Simulation summary

CaZn (Cmcm, no. 63)
functional: DFT (r2SCAN)
V/N: 26 Å^3/atom